- α-cristobalite SiO2(101) with 4.9 single silanols per nm², band of the C-O stretch of CO bonded to Ru (the lower in wavenumber of 2 such; one mode per cell) at the reacting site after the step Ru(chd)(CO)3 → Ru(chd)(CO)2* + CO (chd = 1,3-cyclohexadiene), 1.6 nm² cell: PBEsol (remark: such values missed their lab check in r2SCAN+rVV10; the product may have lower forms) harmonic wavenumber 1884 cm-1